- stishovite (silicon(IV) oxide) (P4_2/mnm, no. 136): r2SCAN bulk modulus B 312 GPa; vs measured: bulk modulus = 298 GPa (stishovite, isothermal, Birch-Murnaghan fit with K' = 0.7, static compression X-ray diffraction)
- InAlMo2O8 (P-3m1, no. 164): vdW-DF2 bulk modulus B 47 GPa
- TaMoN (P4/nmm): PBEsol bulk modulus B 329 GPa
- anti-Ruddlesden-Popper Ca4P2O: r2SCAN bulk modulus B 67 GPa
- Ti3AuAl2 (P4/mmm, no. 123): optPBE-vdW bulk modulus B 120 GPa
- gallium orthoniobate (F-43m, no. 216): WC bulk modulus B 87 GPa
- Ag2GaBSSe3 (P1): PET-OMat-S (machine-learned potential) bulk modulus B 58 GPa
- Rb2Li4PSb (Pmm2, no. 25): HISS+SOC bulk modulus B 20 GPa
- InGa5Sb6 (P3m1): MACE-MPA-0+D3(BJ) (machine-learned potential) bulk modulus B 52 GPa
- CaPbTi2O6 (Pmm2, no. 25): MACE-MPA-0 (machine-learned potential) bulk modulus B 78 GPa
- BaGa2As2 (R-3m, no. 166): MACE-MPA-0 (machine-learned potential) bulk modulus B 43 GPa
- LaAgO (P4/nmm, no. 129): LDA bulk modulus B 74 GPa
- KTlO2 (P-3m1, no. 164): SevenNet-0 (machine-learned potential) bulk modulus B 68 GPa
- LaCu2Al3 (P6/mmm, no. 191): PET-OMat-S (machine-learned potential) bulk modulus B 88 GPa
- CaAgLaGa (F-43m, no. 216): PBEsol bulk modulus B 53 GPa
- Ga3BNSb3 (Amm2, no. 38): r2SCAN bulk modulus B 74 GPa